First-principles data

Y2Ni2Cu2ZnCd (Pc, No. 7), 2 + 2 superlattice
functional: PBEsol
volume: 17.1 Å3/atom

Mg2CoRhGa3 (Cm), 1 + 1 superlattice
functional: PET-OMat-S (machine-learned potential)
G_VRH: 36.80 GPa
modulus of elasticity (Hill average): 95.94 GPa
ω_max(Γ) of the simulation cell: 282.2 cm-1
polycrystalline Poisson's ratio ν (Hill average): 0.303
polycrystalline longitudinal elastic wave velocity v_l: 4.639 km s⁻¹
transverse elastic wave velocity in the polycrystal: 2.464 km s⁻¹

InIr5 (P-3m1, No. 164)
functional: MS-PBEl
average DOS within approximately ±0.4 eV of the Fermi level: 0.883 states/eV per atom

NbMo2 (P-3m1, No. 164)
functional: r2SCAN
volumetric mass density: 9.664 g/cm3
nearest-neighbor distance averaged over all atoms: 2.757 Å
lattice parameter a: 4.505 Å
unit-cell parameter c: 2.785 Å
mean separation ⟨d⟩ between niobium and its 8 closest neighbors: 2.771 Å